Computed values

N vacancy near the interface of SiO2 on Si3N4 (model 2), a-SiO2 side, 0.4 Å from interface 2, site with 3 Si nearest neighbors / HISS (remark: one site in one model; shallow levels aren't counted; includes a wider rearrangement of the stack; the defect moves or rebonds away from this site) / stable charge with the Fermi level at the VBM of amorphous Si3N4 1 e / stable charge with the Fermi level at the CBM of amorphous Si3N4 -1 e